DFT results

PBE predicts that an atomically thin sheet of WMo$_2$S$_6$ (both in-plane lattice constants changed by +3.6%) has a CBM effective mass of 0.35 m0. r2SCAN predicts that MgCd2ZnTe4 (Pm) (at 1.5 GPa) has a CBM effective mass of 0.13 m0. PBEsol predicts that Ge3Si3N8 (Pm) has a CBM effective mass of 0.38 m0. PBE gives CdMgSn$_2$O$_6$ (#146) (+1.2% (11$\bar{2}$0) biaxial strain) a CBM effective mass of 0.22 m0. GFN1-xTB (tight binding) predicts that AlB3N4 (Pm) has a CBM effective mass of 0.59 m0. GLLB-SC predicts that Ba$_2$MgF$_6$ (#164) has a CBM effective mass of 0.56 m0. LDA predicts that Zn5S3Se2 (R3m) has a CBM effective mass of 0.14 m0. PW91 gives Sr2AlNbO6 (P4/mmm) (-1% biaxial strain in the (100) plane) (remark: doubtful) a CBM effective mass of 0.41 m0. PBEsol predicts that anti-Ruddlesden–Popper Ca$_4$As$_2$O (#139) (uniaxially strained by -1% along [001]) has a CBM effective mass of 0.26 m0. PBEsol gives rhombohedral YOF (R-3m) a CBM effective mass of 1.32 m0. PBEsol predicts that LiAgH$_2$ (#31) has a CBM effective mass of 0.25 m0. LDA gives Tl$_2$InI$_3$ (#65) (at 1.5 GPa) (remark: doubtful: the gap is so narrow that the bands may be inverted) a CBM effective mass of 0.24 m0. PBEsol gives CSiO4 (F-43m) a CBM effective mass of 0.62 m0. PBE predicts that Pb$_2$CdCl$_6$ (#139) has a CBM effective mass of 0.36 m0. vdW-DF-cx gives Cu4In3AlO8 (C2/m) (-0.75% biaxial strain in the (001) plane) a CBM effective mass of 0.49 m0. RPBE+D3 gives GaAl$_5$N$_6$ (#157) a CBM effective mass of 0.28 m0. r2SCAN gives Al$_5$BP$_6$ (#8) a CBM effective mass of 0.34 m0. PBE predicts that B3N2P (Imm2) (+1.6% uniaxial strain along [100]) has a CBM effective mass of 0.33 m0. WC predicts that rutile GeO2 (P42/mnm) (-1.6% uniaxial strain along [100]) has a CBM effective mass of 0.21 m0. LDA predicts that Al2SeS (R3m) has a CBM effective mass of 0.44 m0. PBE gives Ba$_3$AlPO$_7$ (#186) a CBM effective mass of 0.51 m0. WC gives HfAsI (#156) a CBM effective mass of 0.46 m0. RPBE gives CdZn2S3 (P3m1) (-3.6% uniaxial strain along [1-100]) a CBM effective mass of 0.17 m0. r2SCAN gives α-alane (AlH$_3$) (-2.4% (0001) biaxial strain) a CBM effective mass of 0.34 m0. SCAN predicts that WMoTe$_4$ (#187) has a CBM effective mass of 0.45 m0. mBJ predicts that 33R-SiC (#160) has a CBM effective mass of 0.51 m0. Measurements on SiC (phase not stated) find an electron mass of 0.6 m_e. rev-vdW-DF2 gives Sn$_2$Ge$_2$SSe$_3$ (#6) a CBM effective mass of 0.28 m0. LDA predicts that chalcopyrite ZnSiAs$_2$ has a CBM effective mass of 0.34 m0. AM05 gives InGaAl2N4 (P-4m2) a CBM effective mass of 0.21 m0. PBE+D4 predicts that 4H-ZnS (#186) (+0.8% (10$\bar{1}$0) biaxial strain) has a CBM effective mass of 0.18 m0. In the lab, unstrained ZnS (phase not stated) shows an electron mass of 0.28 m_e (300 K). r2SCAN gives GaScY2Ba4Se10 (#8) (remark: doubtful) a CBM effective mass of 0.50 m0. PBE predicts that Ba$_2$ScNbO$_6$ (#25) (+2.4% (010) biaxial strain) (remark: doubtful) has a CBM effective mass of 1.10 m0.